First-principles data

Within DFT-LDA, In$_{4}$HgS$_{3}$ (P2/c) is found to have a density of states within about 0.4 eV of the Fermi energy of 0.288 states/eV per atom.